compound, symmetry, case, method, result
WO3, Cmcm, -2% [100] uniaxial strain, PBE, strain energy 2.650 meV per atom; uniaxial normal stress (compression negative) -2.966 GPa
rock-salt RbF, Fm-3m, -1% biaxial strain in the (110) plane, RPBE+D3, strain energy 0.887 meV per atom; average in-plane stress (tensile positive) -0.401 GPa
rock-salt SrTe, Fm-3m, -1% [111] uniaxial strain, PBEsol, strain energy 0.531 meV per atom; uniaxial normal stress (compression negative) -0.380 GPa
tetradymite-type Sb2SeTe2, R-3m, +0.8% biaxial strain in the (0001) plane, r²SCAN+D3(BJ), strain energy 0.989 meV per atom; average in-plane stress (tensile positive) 0.666 GPa
MgS, P63mc, -1% [1-100] uniaxial strain, PBEsol+D3, strain energy 0.358 meV per atom; uniaxial normal stress (compression negative) -0.499 GPa
GeSi4, R3m, +3% [11-20] uniaxial strain, Tersoff (force field), strain energy 8.102 meV per atom; uniaxial normal stress (compression negative) 4.246 GPa
Ge5Si, P-3m1, (0001) in-plane biaxial strain of -1%, PET-OMAD-S (machine-learned potential), strain energy 2.275 meV per atom; average in-plane stress (tensile positive) -1.652 GPa
NaLaTi2O6, P4/mmm, -1.2% uniaxial strain along [010], PBEsol, strain energy 1.453 meV per atom; uniaxial normal stress (compression negative) -3.101 GPa